Simulation summary

crystal; space group; theory; result
RbBCl4; P-42_1c, #114; r²SCAN+rVV10 shifted to the HSE06 gap; "photon energy hν at the 1 per micron onset of direct absorption 7.65 eV; theoretical energy difference ΔE (absorption onset minus band gap) 0.59 eV; photon energy hν at the 10 per micron onset of direct absorption 8.21 eV; α_direct at λ = 589 nm 0.00 per μm; ideal PCE at 0.5 μm absorber thickness (direct transitions only) 0.0 %"
Ca4Zn3FeSi8O24; P1, #1; r²SCAN+U; "modulus of elasticity in shear 56.0 GPa; tensile modulus 145 GPa; negative ratio of transverse to axial strain 0.29; calculated density 3.80 g cm⁻³; K 112 GPa; universal elastic anisotropy (AU) 0.69"